crystal & space group & system & functional & remark & mean initial-state Mg 2p binding energy shift of 9 atoms at 3.0 Å from the defect centre, relative to the pristine crystal [eV] & mean initial-state Mg 2p binding energy shift of 2 atoms at 4.2 Å from the defect centre, relative to the pristine crystal [eV] \\
\hline
MgO & Fm$\bar{3}$m & Rh incorporated on the Mg sublattice (Rh$_{Mg}$), net charge +1 e & DFT-r2SCAN & such values missed their lab check, which had only other elements; the frozen core may make Mg's shifts 10 to 20% too large & 0.43 & 0.44 \\